Simulation summary

| Crystal | Space group | Case | Theory | Remark | Result |
|---|---|---|---|---|---|
| a-Si₃N₄ slab terminated by NH₂ (4.3 nm⁻²) and NH (4.3 nm⁻²) | - | inhibitor layer of ethanol (bound by EtOH → C2H5O* + H*, opening a bond of the surface), supercell area of 1.16 nm² | rev-vdW-DF2//r2SCAN+rVV10 | r2SCAN+rVV10 missed its lab check on layers' densities and losses; one more molecule would fit; one patch of a glass that a learned potential made; sensitive to the site; the slab has a lower form; this layer may not form | saturation density of molecules, until sites are exhausted or further molecules bind over 1.0 eV more weakly than the first 2.6 molecules per nm² |
| gas-phase ion-pair formation e⁻ + SnMeBr3 → SnMeBr2⁺ + Br⁻ + e⁻ | - | - | PBE0-D3(BJ)//ωB97X-D3(BJ) | not checked against measurements | thermochemical threshold at 0 K 7.47 eV |
| monoclinic ZrO₂, space group P21/c, doped with aluminum (6.25% of cation sites) and containing 1.56% compensating oxygen vacancies | - | in-plane lattice fixed to the polar phase's (001) plane at +2% biaxial strain, most stable orientation of this phase, one Zr₃₀Al₂O₆₃ special quasirandom structure | PBEsol | not checked against measurements | smallest pseudocubic lattice constant 5.132 angstrom; intermediate pseudocubic lattice parameter 5.134 angstrom; longest pseudocubic lattice parameter 5.345 angstrom |
| wurtzite Al0.83Sc0.17N with Y on 8.33% of the cation sites | - | stress-free, one quasi-random Al36Sc8Y4N48 cell, uniform polarization reversal through the layered hexagonal structure | PBEsol | the same calculation in r2SCAN+rVV10 missed its lab check; real films switch at far lower fields | forward intrinsic coercive field (maximum-slope estimate from the switching path) 15.9 MV/cm; E_c,int from the path's maximum slope, backward direction 15.8 MV/cm |
| gaseous FeCl2(CO) | - | name: carbonyldichloroiron | ωB97X-D3(BJ) | - | Hirshfeld charge of the iron atom 0.38 e; net charge on each Cl atom from Hirshfeld population analysis -0.28 e; Hirshfeld partial charge on the carbonyl (CO) ligand 0.17 e; Hirshfeld spin population ρ_spin(Fe) 3.62; Hirshfeld spin population on each Cl atom 0.17; Hirshfeld spin population of the CO ligand 0.04 |
| interstitial Ru in phosphosilicate glass, one P to every eight Si | - | charge state q = 0, lowest-energy site per supercell, averaged over supercells | r2SCAN | this method missed its lab check; the glass is a bond-switching model | nearest-neighbour distance from Ru 1.94 angstrom |
| hydroxylated α-Al2O3(0001), with 15.3 bridging OH per nm² | - | band of the bend of OH bonded to two Al (mixed with the bend of OH bonded to two Al and Hf; the 2nd highest in wavenumber of 3 such; one mode per cell) at the reacting site after the step O-H* + Hf(OMe)4 → O-Hf(OMe)3* + MeOH, 1.4 nm² cell | PBEsol | not checked against measurements; the product may have lower forms | per-cell infrared absorption intensity for light polarized normal to the surface 1.0 km/mol |
| 5-layer stack of BN in Ab Ca Ac Ca Ac stacking | - | stacking listed bottom to top, anions in uppercase | rev-vdW-DF2 | not checked against measurements | a (fixed at the monolayer value) 2.509 angstrom; interlayer binding energy per unit area per interface 21.22 meV/Å²; electrostatic potential jump from the vacuum below to the vacuum above -138.3 mV; out-of-plane dipole moment per unit area P_2D (positive upward) -1.225 pC/m |
| hexagonal La7 Ni3 | #186 | at the r2SCAN equilibrium geometry | HSE06 + Boltzmann transport with a constant relaxation time | the same calculation in r2SCAN missed its lab check on Hall coefficients for a constant mean free path | ordinary Hall effect (OHE) coefficient in a weak a-axis magnetic field at 295 K (negative for electrons) 6.22 ×10⁻¹⁰ m³/C; low-field ordinary Hall coefficient R_H at 295 K for B ∥ c -10.7 ×10⁻¹⁰ m³/C; orientationally averaged weak-field ordinary Hall coefficient at 295 K 0.590 ×10⁻¹⁰ m³/C |
| HfO₂, tetragonal, S.G. P42/nmc, 6.25% of cation sites occupied by Si | - | in-plane lattice fixed to the polar phase's (111) plane at -3% biaxial strain, most stable orientation of this phase, one Hf₃₀Si₂O₆₄ special quasirandom structure | r2SCAN | the same calculation in r2SCAN+rVV10 missed its lab check; the tetragonal cell is distorted, and is tetragonal only on average | mean static dielectric constant at fixed strain 21.8; static κ normal to the film at fixed strain, fourfold axis about 55° off the film normal 18.8; smallest principal value of ε_r^S (static) 17.6; intermediate principal value of the clamped static dielectric tensor 19.2; highest principal static k value at fixed strain 28.6 |
| the gas-phase ligand exchange Nb(CH3)3Cl2 + Si2H6 → NbH(CH3)2Cl2 + CH3SiH2SiH3 | - | - | ωB97X-D3(BJ) | - | bond length r(Nb–C) (reactant 1, reacting bond) 2.13 angstrom; Mayer's bond order for the reacting niobium-carbon bond in the first-listed reactant 1.13; Hirshfeld partial charge on the Nb atom of the first reactant 0.79 e; R_Si–H (reacting bond in reactant 2) 1.49 angstrom; Mayer bond order of the second reactant's reacting silicon–hydrogen bond 0.95; q_Hirshfeld(Si) at the reaction site in reactant 2 0.2 e |
| 3C polytype of SiC (F-43m) with antimony substituting for 3.7% of the carbon at a dopant density of 1.8×10²¹ cm⁻³ | - | periodic neutral impurities, r2SCAN lattice of the undoped host, spin-orbit coupling neglected | r2SCAN | not checked against measurements | folding-corrected band slope dE/dk at the Fermi surface relative to the undoped band's 0.99; retained spectral weight (unfolded band, Fermi surface) 81 %; relative Sb weight in the band's Fermi-surface states 5.6 %; replaced-atom character of the undoped band at the Fermi surface 1.1 % |